Computed values

transition-state theory on r2SCAN+rVV10 run on La2Si2O7 (amorphous), reaction Si-O + HBr → Si-Br + H-O of one molecule with one Si-O bond, single reaction site picked for a low TS: breaking bond 1.66 Å, first shell of attacked Si 4 O, first shell of leaving O 2 Si, angle at leaving atom 123° (remark: not checked against measurements; a learned potential made the glass; other bonds change too; may be several orders of magnitude too high; the search is unsure in glasses with a metal; the highest of 2 saddles; the molecule is no longer intact at the start; rough, as the saddle's unstable mode wasn't resolved; no tunnelling or back reaction) finished: intrinsic rate constant at 25 °C with the molecule in place at the bond (log10 of the value in s⁻¹) = 4.6
r²SCAN run on amorphous indium zinc oxide with an atomic In:Zn ratio of 1:3, Zn atom (bonded to 4 O at 1.92 to 2.11 Å), quenched, defect-free, sample ID 5 (remark: such values missed their lab check; a learned potential made the glass) finished: ⁶⁷Zn C_Q = 23.9 MHz, asymmetry ηQ of the quadrupole coupling tensor = 0.66
HSE06 run on alpha-quartz SiO2 (P3221), Mg on Si's site next to interstitial Cu, charge +2, spin 3/2, about C1 symmetry, nucleus: O with 1 Si at 1.68 Å and 1 Mg at 1.95 Å, with the most spin finished: isotropic hyperfine interaction with the oxygen-17 nucleus = -14.6 MHz, axial component of the ¹⁷O hyperfine tensor, (A∥ − A_iso)/2 = -43.1 MHz, ¹⁷O NQCC = -14.7 MHz, asymmetry of the EFG tensor = 0.45, Voronoi spin population of the atom = 0.862 electrons, integrated s spin density inside the atomic PAW sphere = 0.012 electrons
binary-encounter-Bethe (BEB) theory on G0W0 levels//ωB97X-D3(BJ) run on gaseous SiH(OMe)2, name: hydridodimethoxosilicon (remark: not checked against measurements) finished: electron-impact total ionization cross section (TICS) at 8 eV = 0.000923 Å², electron-impact total ionization cross section (TICS) at 10 eV = 0.250 Å², electron-impact total ionization cross section (TICS) at 12 eV = 0.571 Å², electron-impact total ionization cross section (TICS) at 15 eV = 1.73 Å², electron-impact total ionization cross section (TICS) at 20 eV = 4.39 Å², electron-impact total ionization cross section (TICS) at 30 eV = 8.51 Å²
HSE06 run on Al7 B1 N8 (Cm), manganese at an interstitial site (Mn(i)), alloy with an ordered atomic arrangement (remark: a lower state may be missing; less sure for a partly filled d or f shell; the host's gap may be too narrow; this method missed its lab check) finished: (3+/2+) CTL above the VBM = 0.64 eV, (3+/2+) CTL below the CBM = 4.41 eV, (2+/1+) CTL above the VBM = 2.00 eV, (2+/1+) CTL below the CBM = 3.05 eV, (1+/1-) CTL above the VBM = 3.54 eV, (1+/1-) CTL below the CBM = 1.50 eV
DD-PBE0 on HSE06 geometries run on monoclinic HfO2 (P21/c), Ti on Hf's site next to interstitial O, charge -1, spin 1/2, about C1 symmetry, nucleus: Ti with 7 O at 1.86 to 2.52 Å, part of the defect, 3.61 Å from the atom with the most spin (remark: this charge is never the stable one) finished: Voronoi spin population of the atom = -0.001 electrons
LAK on r2SCAN geometries run on amorphous gallium zinc oxide with an atomic Ga:Zn ratio of 1:1, O atom (bonded to 2 Ga and 1 Zn; 3.49 Å from the defect) at interstitial H (charge -1; as H on metal; nearest metals Zn at 1.6 Å, Zn at 1.7 Å, Ga at 2.8 Å, Ga at 3.3 Å and Zn at 3.4 Å) (remark: such values missed their lab check; a learned potential made the glass; usually not the lowest form at this charge; includes a lasting rearrangement of the glass) finished: NQCC C_Q for ¹⁷O = 4.26 MHz
optB88-vdW//rev-vdW-DF2 run on Mo(CH3NCH2)* on Si-terminated Mo3Si(110) precovered with 17.7 Si*/nm², A = 1.35 nm² (remark: the same calculation in rev-vdW-DF2 missed its lab check on clean surfaces; the surface itself rearranges; the search may have missed a lower arrangement of the layer) finished: ΔE_form (ref. Mo(s), CH4(g), NH3(g), H2(g)) = 1.43 eV, ΔΔE_ads vs. clean surface (positive = weaker binding) = -0.69 eV
HISS run on a Ga dangling bond (backed by three N) near the interface of SiO2 on the polar faces of Al0.25Ga0.75N, 0.6 Å into the Al0.25Ga0.75N from interface 1, the metal face, (0001), of Al0.25Ga0.75N against SiO2, total charge 0, reaction: Ga-H + H′2 → Ga-H′ + HH′ (remark: one path at one site in one model; more than one step, with one saddle converged; not checked against measurements) finished: energy of the transition state with respect to a lone neutral passivated site and a free H2 molecule = 0.55 eV
HSE06 run on diamond-cubic germanium (Fd-3m), oxygen–phosphorus defect pair (O(i)–P(Ge)), at the measured lattice, charge +1, Cs symmetry, local vibrational mode: the 3rd highest of 4 finished: harmonic wavenumber for a supercell of 64 lattice sites with single-k-point sampling = 389 cm-1
RPBE//rev-vdW-DF2 run on reaction Si2Cl6* → 2 SiCl3* on Ni-terminated δ-Ni2Si(100) (axes b < a < c) precovered with 3.8 Cl per nm², A = 1.05 nm² (remark: the layer rearranges into a higher form than its reference, and a lower one may exist; the barrier may be too high, as the path starts above the reactants' lowest state; the surface itself rearranges; only an estimate, as no saddle converged; the reactant is unbound in this method, so this means little) finished: barrier height from the adsorbed reactant to the transition state = 1.23 eV
rev-vdW-DF2 run on substitutional Pd at a lattice site 0.7 Å below the stepped Ir(211) surface finished: vertical position of Pd above the clean surface's outermost atoms = -0.56 Å, Δr(Pd) relative to the lattice site = 0.16 Å, distance between Pd and the closest Ir atom = 2.68 Å, atoms-in-molecules (AIM) charge of palladium = 0.02 e, maximum relaxation distance of any host atom = 0.06 Å